crystal; symmetry; system; functional; result
MgSn4Se5; R-3m, rhombohedral; -; r2SCAN+SOC; DOS within ~0.2 eV of E_F 0.025 states/eV per atom
MnPtCl6; R-3; -; PBEsol; ΔE_f -0.70 eV per atom
PbTi2O5; Pmmn, orthorhombic; at a pressure of 6 GPa; r²SCAN; "maximum distance from Ti to its first-shell neighbors 2.009 Å; ΔV/V_0 -15.59 %"
Mg2CuGaSe4; I-42m, tetragonal; uniaxially strained by +0.8% along [110]; r²SCAN; low-frequency dielectric constant 8.6